{"formula": "α-quartz SiO2", "case": "C atom occupying a Si lattice site, charge -1, spin 1/2, about C1 symmetry, nucleus: O with 1 C at 1.36 Å and 1 Si at 1.63 Å, 1.36 Å from the atom with the most spin, the lower in isotropic coupling's size of 2 such", "xc": "r2SCAN on HSE06 geometries", "remark": "this charge is never the stable one; in a test radical the isotropic part was over 25% off the all-electron value", "isotropic part of the ¹⁷O hyperfine tensor [MHz]": -13.6, "anisotropic part b of the ¹⁷O hyperfine interaction (A∥ = a_iso + 2b) [MHz]": -18.5}
{"formula": "monoclinic HfO2", "sg": "P2_1/c, #14", "case": "P atom occupying an O lattice site, charge 0, spin 1/2, on the O site with 3 Hf at a mean 2.08 Å, about C1 symmetry, nucleus: O with 4 Hf at 2.16 to 2.24 Å, 2.76 Å from the atom with the most spin", "xc": "DFT-HSE06", "remark": "this charge is never the stable one", "isotropic part of the ¹⁷O hyperfine tensor [MHz]": -40.6, "anisotropic part b of the ¹⁷O hyperfine interaction (A∥ = a_iso + 2b) [MHz]": -10.4, "oxygen-17 quadrupole coupling constant (QCC) [MHz]": -0.54, "EFG asymmetry (Vxx − Vyy)/Vzz": 0.54, "N↑ − N↓ in the atom's Voronoi cell [electrons]": 0.076, "spin-up minus spin-down s occupation in the atom's PAW sphere [electrons]": 0.005}
{"formula": "α-Al2O3", "sg": "R-3c, #167", "case": "As atom occupying an O lattice site, charge 0, spin 1/2, about C2 symmetry, nucleus: O with 4 Al at 1.85 to 1.95 Å, 2.96 Å from the atom with the most spin, mean of 2 alike", "xc": "r2SCAN on HSE06 geometries", "remark": "in a test radical the isotropic part was over 25% off the all-electron value", "isotropic part of the ¹⁷O hyperfine tensor [MHz]": -9.34, "anisotropic part b of the ¹⁷O hyperfine interaction (A∥ = a_iso + 2b) [MHz]": -2.56}
{"formula": "baddeleyite (ZrO2)", "case": "Ge atom occupying a Zr lattice site, charge +1, spin 1/2, about C1 symmetry, nucleus: O with 1 Ge at 1.92 Å and 3 Zr at 2.26 to 2.79 Å, 2.47 Å from the atom with the most spin", "xc": "DFT-HSE06", "isotropic part of the ¹⁷O hyperfine tensor [MHz]": -16.4, "anisotropic part b of the ¹⁷O hyperfine interaction (A∥ = a_iso + 2b) [MHz]": -16.9, "oxygen-17 quadrupole coupling constant (QCC) [MHz]": -4.61, "EFG asymmetry (Vxx − Vyy)/Vzz": 0.62, "N↑ − N↓ in the atom's Voronoi cell [electrons]": 0.098, "spin-up minus spin-down s occupation in the atom's PAW sphere [electrons]": 0.003}
{"formula": "Si2N2O", "sg": "Cmc2_1, #36", "case": "oxygen–silicon divacancy, charge -3, spin 1/2, about C1 symmetry, nucleus: O with 2 Si at 1.63 Å, 3.83 Å from the atom with the most spin", "xc": "DD-PBE0 on HSE06 geometries", "isotropic part of the ¹⁷O hyperfine tensor [MHz]": -4.78, "anisotropic part b of the ¹⁷O hyperfine interaction (A∥ = a_iso + 2b) [MHz]": -0.41, "oxygen-17 quadrupole coupling constant (QCC) [MHz]": -5.47, "N↑ − N↓ in the atom's Voronoi cell [electrons]": 0.003}
{"formula": "c-In2O3", "case": "complex formed by the F interstitial and the F interstitial, charge -1, spin 1/2, about C1 symmetry, nucleus: O with 4 In at 2.13 to 2.20 Å, 2.67 Å from the atom with the most spin", "xc": "DD-PBE0 on HSE06 geometries", "isotropic part of the ¹⁷O hyperfine tensor [MHz]": -7.34, "anisotropic part b of the ¹⁷O hyperfine interaction (A∥ = a_iso + 2b) [MHz]": -8.88, "oxygen-17 quadrupole coupling constant (QCC) [MHz]": 1.27, "N↑ − N↓ in the atom's Voronoi cell [electrons]": 0.048}
{"formula": "β-Ga2O3", "sg": "C2/m, #12", "case": "complex formed by a Ge atom occupying a Ga lattice site and a vacancy on the Ga sublattice, charge -1, spin 1/2, on the Ga site with 4 O at a mean 1.84 Å and the Ga site with 4 O at a mean 1.84 Å, about Cs symmetry, nucleus: O with 4 Ga at 1.87 to 2.12 Å, 2.56 Å from the atom with the most spin, mean of 2 alike", "xc": "r2SCAN on HSE06 geometries", "remark": "this charge is never the stable one; in a test radical the isotropic part was over 25% off the all-electron value", "isotropic part of the ¹⁷O hyperfine tensor [MHz]": -6.94, "anisotropic part b of the ¹⁷O hyperfine interaction (A∥ = a_iso + 2b) [MHz]": -8.40}
{"formula": "HfZrO4", "sg": "Pc, #7", "case": "Ti atom occupying a Hf lattice site, polar orthorhombic phase, Hf and Zr in alternate (001) planes, charge -1, spin 1/2, about C1 symmetry, nucleus: O with 1 Ti at 2.06 Å, 1 Zr at 2.09 Å and 1 Hf at 2.11 Å, 2.06 Å from the atom with the most spin", "xc": "DFT-HSE06", "isotropic part of the ¹⁷O hyperfine tensor [MHz]": 3.84, "anisotropic part b of the ¹⁷O hyperfine interaction (A∥ = a_iso + 2b) [MHz]": -2.09, "oxygen-17 quadrupole coupling constant (QCC) [MHz]": 2.01, "EFG asymmetry (Vxx − Vyy)/Vzz": 0.30, "N↑ − N↓ in the atom's Voronoi cell [electrons]": 0.017, "spin-up minus spin-down s occupation in the atom's PAW sphere [electrons]": -0.001}